DFT results

the gas-phase reaction BH2N(C(CH3)(NCH3))(CH3) → CH3NC(CH3)NCH2 + BH3 by PBE0-D3(BJ) -> modulus of the imaginary harmonic frequency of the transition structure 365 cm⁻¹, C–H distance in the transition state, breaking bond 1.83 Å, B–N distance in the transition state, breaking bond 2.901 Å, r(B···H) of the newly forming bond in the transition structure 1.262 Å
gas-phase reaction CoHF → Co + HF by PBE0-D3(BJ) -> absolute wavenumber of the transition state's imaginary normal mode 1144 cm⁻¹, d(Co-H) of the breaking bond in the transition state 1.582 Å, d(Co-F) of the breaking bond in the transition state 1.918 Å, R_TS(F-H) for bond formation 1.331 Å